Simulation summary

| Formula | Space group | System | Method | Remark | Result |
|---|---|---|---|---|---|
| monoclinic HfO2 | - | oxygen–hafnium divacancy, charge -3, spin 1/2, on the O site with 3 Hf at a mean 2.08 Å, about C1 symmetry, nucleus: O with 3 Hf at 2.05 to 2.11 Å, 2.11 Å from the atom with the most spin | DD-PBE0 on HSE06 geometries | - | isotropic ¹⁷O HFCC -7.78 MHz; electron–nuclear dipolar coupling constant T for ¹⁷O (A∥ = A_iso + 2T) -3.80 MHz; oxygen-17 quadrupole coupling constant (QCC) -1.10 MHz; net unpaired spin inside the atomic Voronoi polyhedron 0.062 electrons |
| Ti(OiPr)4 adsorbed on hydroxylated α-Al2O3(0001), with 15.3 bridging OH per nm² | - | adsorbed without dissociation, 0.73/nm² | r2SCAN+rVV10 | not checked against measurements | binding energy to the surface (negative if bound) -1.68 eV |
| *HCHO → *HCO + *H on TaSi2(10-12) (Si-terminated) | - | - | harmonic transition-state theory on r2SCAN+rVV10//rev-vdW-DF2 | the same calculation in rev-vdW-DF2 missed its lab check on barriers; the surface itself rearranges | 200 °C forward rate constant, log10(k/s⁻¹) 2.1; 300 °C forward rate constant, log10(k/s⁻¹) 4.0; 400 °C forward rate constant, log10(k/s⁻¹) 5.4; log10 of the reverse rate constant in s⁻¹ at 300 °C, per site at unit coverages 6.5; log10 of the reaction probability per gas-surface collision at 300 °C 0.0 |
| diamond cubic Si | Fd-3m | B on Si's site next to interstitial Mn, charge 0, spin 2, about Cs symmetry, nucleus: Si with 4 Si at 2.35 to 2.47 Å and 1 Mn at 2.41 Å, 2.41 Å from the atom with the most spin | hybrid DFT (HSE06) | the isotropic part lacks core polarization | ²⁹Si principal hyperfine coupling constant (smallest in magnitude) 10.1 MHz; middle principal silicon-29 HFC value by magnitude 12.2 MHz; largest-magnitude principal value of the ²⁹Si hyperfine tensor 15.9 MHz |
| Mo_3 on the α-cristobalite SiO2(101) surface, surface Cl concentration 4.9 nm⁻² | - | lowest-energy structure found, unreacted with the surface | DFT-PBEsol | the same calculation in r2SCAN+rVV10 missed its lab check; rests on an intact structure that is metastable against reacting with the surface; the flat form isn't level | energy gain per atom on clustering of isolated adatoms (positive if clustering is favourable) 2.63 eV; E_(N−1) + E1 − EN (adsorbed clusters and isolated adatom) 3.25 eV; E_f/atom, referenced to the bulk metal 4.39 eV; binding energy per atom relative to free atoms (positive = bound) 2.73 eV |
| gaseous InH3(C2H4) | - | name: (ethylene)trihydridoindium | ωB97X-D3(BJ) | - | net atomic charge of indium in the Hirshfeld scheme 0.33 e; Hirshfeld charge per terminal H on the central In atom -0.16 e; stockholder (Hirshfeld) charge on the coordinated ethene 0.14 e |
| amorphous SiBCN with 8 at.% H (Si28B24N54C8H10 model) | - | one Ar atom, static structure, most stable location in one simulation box, center-to-nearest-atom distance in undisturbed glass: 2.98 Å, shortest contact: Ar···H 2.99 Å | r2SCAN+rVV10 | the glass is a bond-switching model | highest harmonic vibrational wavenumber of the guest in the rigid glass 110 cm-1; 2nd highest harmonic eigenfrequency of the guest with the glass immobilised 50 cm-1; 3rd highest harmonic frequency of the guest (host atoms fixed) 50 cm-1 |
| an N vacancy near the interface of SiO2 on the polar faces of GaN | - | 3.9 Å into the GaN from interface 1, the Ga face, (0001), of GaN against SiO2, at a site bonded to 4 Ga, Fermi level at the VBM of GaN, against N2 molecules | DFT (r2SCAN) | one site in one model; not converged with the cell's size; not checked against measurements | formation energy (q = +3) 1.88 eV |
| Fe substitutional at the Se site of freestanding single-layer 2H-WSe2 | - | - | hybrid DFT (HSE06) | - | charge state with the lowest formation energy at midgap EF 0.00 e; highest accessible stable charge state q 1 e; lowest stable charge state -1 e |
| amorphous GaZnO_x (Ga/Zn = 1/1) | - | H that isn't a hydroxyl's at an O vacancy holding one H (charge 0; with one electron trapped on metals) | DFT (r2SCAN) | not checked against measurements; a learned potential made the glass; such forms are almost never the stable ones; some sites may ionize in a larger cell | mean ¹H Fermi contact hyperfine coupling across 19 sites 60 MHz; ¹H hyperfine Fermi contact term (minimum over 19 sites) 3 MHz; isotropic part of the ¹H hyperfine tensor (highest value among 19 sites) 267 MHz; ¹H isotropic hyperfine coupling (A_iso) scatter (1σ, N = 19 sites) 68 MHz; isotropic ¹H hyperfine coupling (mean over the 4 sites where it's bonded to 2 Ga) 91 MHz; isotropic ¹H hyperfine coupling (mean over the 9 sites where it's bonded to 1 Ga and 1 Zn) 69 MHz |
| zinc-blende Si0.5Ge0.5 | F-43m | vacancy on the Si sublattice, ordered-alloy cell, N↑ − N↓ equivalent to 3 μB with defect charge -1 and 2 μB with defect charge -2 | HISS + one-dimensional multiphonon theory with HSE06 coupling | the spin is unsure; the carrier changes its orbital on the way; from an extrapolated curve; such values missed their lab check badly, and real capture can be far faster | direct non-radiative multiphonon capture cross-section for electrons at 300 K, defect initially in charge state -1 1.6e-16 cm² |
| CCHCHCHCCHCH2CO* → CCHCHCHCCCH2CO* + H* on Rh(211) | - | - | r2SCAN+rVV10//rev-vdW-DF2 | the same calculation in rev-vdW-DF2 missed its lab check; the slab's lower magnetic state isn't used | Ea from the adsorbed reactant 0.52 eV |
| the gas-phase dissociative ionization e⁻ + AlMe3(OH2) → AlMe2(OH2)⁺ + CH3 + 2 e⁻ | - | - | ωB97M-V//ωB97X-D3(BJ) | not checked against measurements | thermodynamic threshold (T = 0 K) 8.59 eV |
| Ba + Hf system (two neutral atoms in free space) | - | lowest electronic state found, relative to the separated-atom limit | scalar-relativistic MP2 | not checked against measurements; lacks spin-orbit coupling, which matters here | pair potential V(r) at r = 1.1 Å 201.5 eV; pair potential V(r) at r = 1.2 Å 134.2 eV; pair potential V(r) at r = 1.3 Å 90.33 eV; pair potential V(r) at r = 1.4 Å 60.66 eV; pair potential V(r) at r = 1.5 Å 40.77 eV; pair potential V(r) at r = 1.6 Å 27.42 eV |
| reaction RuCp2* + O* → Ru(cyclo[CCHCHCHCH])(Cp)* + OH* on Ru(10-15) | - | - | harmonic transition-state theory on optB88-vdW//rev-vdW-DF2 | the same calculation in rev-vdW-DF2 missed its lab check on barriers | log10 of the reverse rate constant in s⁻¹ at 300 °C, per site at unit coverages -2.2 |
| bare NiAl (110) substrate | - | C atom (in C4F4; bonded to 2 C, and to Ni and Al of the surface) of reacted hexafluorobutadiene (split into 2 × F (on Al) and C4F4 (on Al and Ni)), at a coverage of 1.08/nm² | r2SCAN+rVV10 | other products may be lower | length of the shortest carbon–carbon bond 1.35 Å; d_max(C–C) 1.46 Å; length of the C-Ni bond to the substrate 2.03 Å; length of the C-Al bond to the substrate 2.22 Å; height along the surface normal, measured from the adsorbate-free slab's topmost heavy atom 1.7 Å |